Calculated properties

| crystal | space group | case | method | remark | result |
|---|---|---|---|---|---|
| rhombohedral SrCaO₂ | R3̄m, #166 | - | DFT-r2SCAN | - | wavenumber of the highest-lying longitudinal polar phonon 520 cm^-1 |
| orthorhombic Ba₂MgBi₂ | Ibam, #72 | n-type carriers | r²SCAN + spin-orbit coupling | The undoped crystal's own electrons and holes change the coefficient by 10 μV/K or more up to 10¹⁸ per cm³ at 600 K and up to 10¹⁹ at 900 K, and the second set's often at heavier doping and lower temperature too. Those values hang on the gap, and on giving electrons and holes the same relaxation time. r2SCAN usually makes a gap too narrow. HSE06 gives these bands a gap of 0.51 eV | maximum PF/τ at 300 K 8.2 ×10¹⁰ W/(m K² s); maximum PF/τ at 600 K 25 ×10¹⁰ W/(m K² s); maximum PF/τ at 900 K 44 ×10¹⁰ W/(m K² s) |
| Ag2CdGeS4 | Pna21 | - | DFT-r2SCAN | signs depend on the cell's orientation | electro-optical coefficient r33 4.11 pm/V; electro-optical coefficient r13 -2.29 pm/V; electro-optical coefficient r23 -1.91 pm/V; electro-optical coefficient r51 -1.91 pm/V; electro-optical coefficient r42 -1.61 pm/V |
| LiCe2HO3 | Immm | - | r²SCAN+U and HSE06 | - | wavenumber of the highest-lying longitudinal polar phonon 1422 cm^-1 |